First-principles data

tetragonal MgMnWO6 [P42nm] was studied in r²SCAN+U, where its sizes of spin moments (with spin-orbit coupling, Mn) equals 2.59 μB.

Within r²SCAN+rVV10, monoclinic Cs3As2 [C2/c] is found to have a resistivity times mean free path along worst axis of 175 ×10⁻¹⁶ Ω m² and a spin polarisation of current of -100 %.